Simulation summary

With transition-state theory on HSE06-D3(BJ)//r2SCAN+rVV10, we obtain for MoO2Br2 adsorbed on a full inhibitor layer of (dimethylamino)trimethylsilane (bound by SiMe3(NMe2) + H* → SiC3H9* + C2H7N; 2.7 per nm²), less one molecule per cell, on amorphous Al2O3 with 7.2 OH/nm² (slab cell with a surface area of 1.11 nm²) (remark: not checked against measurements; one patch of a glass that a learned potential made; the slab has a lower form; with estimated vibrations) a molecular desorption activation energy from the local Arrhenius slope at 400 °C of 1.61 eV, a 250 °C rate constant for desorption as the intact molecule, as log10(k/s⁻¹) of 1.9, a 400 °C rate constant for desorption as the intact molecule, as log10(k/s⁻¹) of 5.4 and a 550 °C rate constant for desorption as the intact molecule, as log10(k/s⁻¹) of 7.5.